Crystal; Space group; System; Functional; Remark; Result
In3ScSe6 (0001) surface; No. 146; -; r²SCAN; -; surface energy per unit area 0.1 J/m²
Al14Mg3O24; No. 8; -; r2SCAN+rVV10; -; bulk modulus 204 GPa
wurtzite MgTe; -; -; r2SCAN+rVV10; -; bulk modulus 38 GPa
Na2MgBr4; Pbam; (121) surface; r2SCAN+rVV10; -; surface energy per unit area 0.3 J/m²
Co2Fe (103) surface; No. 123; -; r²SCAN; -; surface energy per unit area 2.6 J/m²
MgSi12O24; P1; no spin; r²SCAN; -; average volume per atom 13 Å^3/atom
orthorhombic InYO3; -; -; r2SCAN+rVV10; -; formation energy from the elements -2.9 eV per atom
SnSe5; No. 12; -; QSGW; -; minimum direct band gap (QSGW) 1.49 eV
Al3YGe3; No. 148; -; r2SCAN+rVV10; -; "Wulff shape elongation 1.13; flatness of the crystal's equilibrium form 1; surface area fraction of the dominant form on the equilibrium crystal shape 66 %; weighted surface energy of the Wulff shape 0.912 J/m²; E_f of a 5 nm nanoparticle -0.182 eV per atom; ECS sphericity 0.89"
AlCuPt2; No. 123; B_i defect; r²SCAN; -; "binding energy of a single interstitial B atom -1.28 eV; relaxation volume of one B interstitial 11.6 Å³; ΔM_tot of the cell on adding one B atom 0.00 μB"
Ta4HfBa3O15; No. 7; -; r2SCAN+rVV10; -; bulk modulus 170 GPa
ZrCl4; Pca21; -; r2SCAN+rVV10; -; calculated band-gap energy 4.0 eV
Ba2InTaO6; Fm-3m; ion: Cu, by: interstitial, directions: 1; a search for hops corrected in HSE06 (with a learned potential, which alone relaxed some or all structures); -; HSE06 migration barrier of interstitial Cu along the lowest-energy path 1.02 eV
Fe4YGe2; No. 58; -; r2SCAN+rVV10; -; formation energy from the elements -0.3 eV per atom
NbS2ICl; P-1; (102) surface; r2SCAN+rVV10; -; surface energy per unit area 0.3 J/m²
AlMgCa; No. 74; -; r²SCAN; -; average volume per atom 24 Å^3/atom
Mg3Sc; No. 225; -; r²SCAN; -; formation energy from the elements 0.0 eV per atom
CaMgGeO4; Pnma; -; HSE06; -; average volume per atom 13 Å^3/atom
Pt13B2; No. 2; Cl_i defect; r²SCAN; for that concentration alone, with the framework broken; binding energy of a single interstitial Cl atom -2.64 eV
CdCu2SiSe2S2; No. 5; -; HSE06; -; "HSE06 hole complexity factor 1.5; HSE06 hole effective mass along the lightest direction 0.41 m0; HSE06 hole effective mass along the heaviest direction 1.88 m0; smallest HSE06 direct gap between the top two valence bands near the band edge 0.04 eV; assured N_v*K* for holes (HSE06) 1.5; assured hole DOS mass m_dh calculated with the HSE06 hybrid functional 0.90 m0"
MgZnSn2As4; I-4; (100) surface; r²SCAN; -; surface energy per unit area 0.8 J/m²
WTaSi4 (110) surface; No. 123; -; r²SCAN; -; surface energy per unit area 2.4 J/m²
Ca5Si2N6; No. 12; -; HSE06 with spin-orbit coupling where it matters, over all directions; -; m_e* 0.89 m0
MoY6O12; No. 148; Ce_Mo defect; the study of a defect (r2SCAN, against HSE06's band edges); -; "energy of formation of the defect with the Fermi energy at the gap centre, in the growth limit that favours it 1.55 eV; defect formation energy at mid-gap on the lowest-energy site under the most favorable growth conditions 1.55 eV"